Simulation summary

GaN (gallium nitride), Rh replacing Ga (RhGa), charge +1, spin 1/2, about C1 symmetry, nucleus: Ga with 4 N at 1.93 to 1.97 Å, 3.19 Å from the atom with the most spin; HSE06 hybrid DFT; ⁶⁹Ga quadrupolar coupling constant CQ 11.4 MHz; η_EFG 0.42; site spin magnetisation (Voronoi-cell integration) 0.000 electrons; s-orbital spin population in the atom's PAW sphere -0.001 electrons; p-orbital spin population in the atom's PAW sphere -0.003 electrons; d-projected spin magnetization within the atom's PAW sphere 0.002 electrons
beta-gallium oxide, Pd replacing Ga (PdGa), charge -1, spin 1, on the Ga site with 6 O at a mean 2.00 Å, about Cs symmetry, nucleus: Ga with 6 O at 1.89 to 2.09 Å, 3.06 Å from the atom with the most spin, mean of 2 alike; DD-PBE0 on HSE06 geometries; ⁶⁹Ga quadrupolar coupling constant CQ -7.81 MHz; site spin magnetisation (Voronoi-cell integration) -0.001 electrons
low quartz (silica), Zr replacing Si neighboring Ga replacing Si (ZrSi–GaSi), charge 0, spin 1/2, about C1 symmetry, nucleus: Ga with 4 O at 1.75 to 1.93 Å, part of the defect, 1.93 Å from the atom with the most spin; PBEsol on HSE06 geometries (remark: HSE06, which gave the structure, may spread the hole too far); ⁶⁹Ga quadrupolar coupling constant CQ 51.4 MHz; site spin magnetisation (Voronoi-cell integration) -0.008 electrons
MgO [Fm-3m], Ga on Mg's site next to Li on Mg's site, charge +1, spin 1/2, about Cs symmetry, nucleus: Ga with 6 O at 1.99 to 2.06 Å, part of the defect, 3.61 Å from the atom with the most spin; DD-PBE0 on HSE06 geometries (remark: HSE06, which gave the structure, may spread the hole too far); ⁶⁹Ga quadrupolar coupling constant CQ -2.97 MHz; site spin magnetisation (Voronoi-cell integration) -0.001 electrons